SnC2O6 (C222) by RPBE+D3 (remark: doubtful: it includes the strain energy of another functional's geometry) -> formation energy -0.7 eV/atom
PdRuFe4 (Cmme) by MACE-MPA-0 (machine-learned potential) -> formation energy 0.1 eV/atom
Re2Mo2S7Se (P3m1) by SevenNet-l3i5 (machine-learned potential) (remark: doubtful: it includes the strain energy of another functional's geometry) -> formation energy -0.5 eV/atom
Hg4SSeTe2 (P3m1) by PBEsol -> formation energy -0.2 eV/atom
IrCoAgAl (F-43m) by WC -> formation energy 0.0 eV/atom
PdPtNi6Si8 (Pm) by vdW-DF-cx (remark: doubtful: it includes the strain energy of another functional's geometry) -> formation energy -0.5 eV/atom
Sc6Fe16Ge7 (Fm-3m) by PBE -> formation energy -0.3 eV/atom
SrMgS2 (R-3m) by PBEsol -> formation energy -1.8 eV/atom
GaB2Al3As6 (P31m) by PET-OMat-S (machine-learned potential) -> formation energy -0.2 eV/atom
cubic PbTiO3, started as Pm-3m by PBE+rVV10L -> formation energy -2.4 eV/atom [observed: PbTiO3 (macedonite, P4mm): formation enthalpy -1198.7 kJ/mol, or -2.4847 eV/atom (298.15 K)]
CaLaCr2O6 (Pc) by PBE+U -> formation energy -2.9 eV/atom
HfWTi2Si4 (Pm) by PET-MAD-S 1.6 (machine-learned potential) -> formation energy -0.6 eV/atom
BaSr2Hf3O9 (P4/mmm) by PBEsol -> formation energy -3.5 eV/atom
InCo7O12 (Im-3) by PBE+U -> formation energy -1.3 eV/atom
MnFePd3Ni3 (Amm2) by r²SCAN (remark: doubtful: it includes the strain energy of another functional's geometry) -> formation energy -0.2 eV/atom
Mn3Co2Al3 (P-6m2) by PBE -> formation energy -0.2 eV/atom
Ni3Cu3Sn2 (Pmm2) by SevenNet-0 (machine-learned potential) -> formation energy -0.1 eV/atom
YGaTe2H2 (Pmm2) by PBE (remark: doubtful: it includes the strain energy of another functional's geometry) -> formation energy -0.4 eV/atom
BaBi2 (Cmcm) by BLYP -> formation energy -0.7 eV/atom
PdPtS2 (C2/m) by PET-MAD-S 1.6 (machine-learned potential) (remark: doubtful: it includes the strain energy of another functional's geometry) -> formation energy -0.2 eV/atom
Na2TiMoO6 (P4/mmm) by revPBE (remark: doubtful: it includes the strain energy of another functional's geometry) -> formation energy -2.2 eV/atom
HgZnTe2 (P63mc) by PBE -> formation energy -0.3 eV/atom
NaBeAs (P63/mmc), started as P63mc by PET-MAD-S 1.6 (machine-learned potential) -> formation energy -0.5 eV/atom
Hf2ZrSnO8 (P-4m2) by PBE (remark: doubtful: it includes the strain energy of another functional's geometry) -> formation energy -2.9 eV/atom